Computed values

Task: estimate the HSE result for 2H-CSi in P6₃mc.
Answer: magnetic moment 0.00 μB/atom

Task: estimate the r²SCAN result for TlCuHfS3 in Cmcm.
Answer: magnetic moment 0.00 μB/atom